Task: estimate the PBE0-D3(BJ)/SMD//B3LYP-D4 result for the aqueous reaction Si(OH)F2-NHSiH3 + F⁻ + NH4⁺ (Si–N cleavage, silicon nitride cluster model) (3 more waters included explicitly, 1 mol dm⁻³ etchant with its components already associated, proceeds associatively) (remark: this method missed its lab check; in ωB97M-V/SMD it lies below a neighboring minimum, so is no barrier from that side).
Answer: Gibbs energy of the third transition state relative to the separated reactants (H transfer, 25 °C) 8.9 kJ/mol

Q: What does r2SCAN-D4/SMD//B3LYP-D4 give for NH3-promoted Si–N hydrolysis of the silicon nitride model cluster Si(NHSiH3)F2-NHSiH3 in water (3 additional explicit water molecules, 1 M etchant, associative mechanism) (remark: this method missed its lab check; in ωB97M-V/SMD it lies below a neighboring minimum, so is no barrier from that side)?
A: The Gibbs energy of the third transition state relative to the separated reactants (H transfer, 25 °C) is -6.5 kJ/mol and the Gibbs energy of the fourth transition state relative to the separated reactants (Si-N breaks, 25 °C) is 3.4 kJ/mol.

Q: What does ωB97M-V/SMD//B3LYP-D4 give for NH4⁺-assisted cleavage by F⁻ of the Ge–Si bond in a GeH3-SiH3 cluster representing SiGe in water (reactants plus 3 explicit H2O, preformed etchant complex conc. 1 M, direct non-adduct route) (remark: this method missed its lab check; in ωB97M-V/SMD it lies below a neighboring minimum, so is no barrier from that side)?
A: The Gibbs energy of the third transition state relative to the separated reactants (H transfer, 25 °C) is 155.7 kJ/mol.

Q: What does ωB97M-V/SMD//B3LYP-D4 give for cleavage of the Si-Si linkage in the Si cluster model SiH3-SiH3 by aqueous F⁻ (with 1 more explicit water and 1 M etchant, adduct-forming associative path) (remark: this method missed its lab check; no saddle was found, so a constrained structure stands in for it; with so few waters the separated reactants lie too high, so the etchant seems too reactive)?
A: The Gibbs energy of the third transition state relative to the separated reactants (Si-O forms, 25 °C) is 45.3 kJ/mol.

Q: What does PBE0-D3(BJ)/SMD//B3LYP-D4 give for the aqueous cleavage of the Ge-O bond of Ge(OGeH3)2(OH)-OGeH3 (a cluster model of GeO2) by HF (3 further explicit waters, etchant at 1 mol/L, associative path) (remark: this method missed its lab check)?
A: The Gibbs energy of the third transition state relative to the separated reactants (Ge-O breaks, 25 °C) is 32.0 kJ/mol and the Gibbs energy of the product complex relative to the separated reactants (25 °C) is 21.2 kJ/mol.

Task: estimate the DLPNO-CCSD(T)/CBS//B3LYP-D4 plus ωB97M-V/SMD solvation result for the aqueous cleavage of the Si-Si bond of Si(SiH3)(OH)2-SiH3 (a cluster model of silicon) by HF2⁻ (2 further explicit waters, etchant at 1 mol/L, associative path) (remark: this method missed its lab check; in ωB97M-V/SMD it lies below a neighboring minimum, so is no barrier from that side).
Answer: Gibbs energy of the third transition state relative to the separated reactants (3 H transfers, 25 °C) 37.3 kJ/mol

Task: estimate the r2SCAN-D4/SMD//B3LYP-D4 result for Ta–O bond cleavage in TaO(OH)2-OTaO(OH)2 (a cluster model of Ta2O5) by HF in aqueous solution (extra explicit waters: 4, etchant: 1 M, path: new group binds to the metal first) (remark: this method missed its lab check; the vibrations don't confirm a saddle; includes the metal's uptake of water; the metal may hold too few waters; forms with a further bridge, which can be much lower, were left out).
Answer: Gibbs energy of the third transition state relative to the separated reactants (Ta-O breaks, 25 °C) -70.3 kJ/mol